Simulation summary

[DFT-r2SCAN] single H substituting for one O in amorphous In–W oxide of composition In:W = 5:1, charge state 0, H bonded to W (1.94 Å) and In (1.95 Å), closest O 2.39 Å away from H (remark: a learned potential made the glass): Bader atomic charge of H = -0.51 e